Calculated properties

| compound | case | method | remark | passivation reaction energy (negative if exothermic) exchanging atoms with H2 molecules and O2 molecules (Fermi level at mid-gap of Si) [eV] | passivation reaction energy (negative if exothermic) from H2O, releasing 1/2 H2 (Fermi level at mid-gap of Si) [eV] |
|---|---|---|---|---|---|
| O vacancy with added OH near the interface of SiO2 on Si(001) (model 2) | distance from interface 1 into the Si: 0.8 Å | HSE | one site in one model; a lower structure may be missing; not checked against measurements | -3.17 | -0.56 |